Simulation summary

Task: estimate the r2SCAN+rVV10 result for InMe3 adsorbed on α-cristobalite SiO2(101) with 4.9 Cl per nm² (molecular adsorption, coverage 0.61 nm⁻²).
Answer: shortest non-bonded adsorbate In to surface Cl distance 3.67 Å